First-principles data

α-cristobalite SiO2(101) with a single-silanol density of 4.9 nm⁻², band of the rock of CH3 bonded to In (the higher in wavenumber of 2 such; 2 modes per cell) at the reacting site after the step Hf-O-H* + InMe3 → Hf-O-InMe2* + CH4 (earlier: HfCl4 binds at O-H and loses Cl as HCl, then H2O replaces the grafted group's Cl with OH, releasing HCl (three times)), cell covering 1.6 square nanometres by rev-vdW-DF2 (remark: such values missed their lab check in r2SCAN+rVV10; the product may have lower forms) → mean harmonic wavenumber weighted by IR intensity 725 1/cm